{"compound": "Nb2V2CrMoAl2", "space_group": "Pm", "system": "1 + 1 superlattice", "method": "r2SCAN meta-GGA", "remark": "doubtful", "mean distance from Mo to its 14 nearest neighbours [Å]": 2.880, "mean distance from Cr to its 14 nearest neighbours [Å]": 2.884}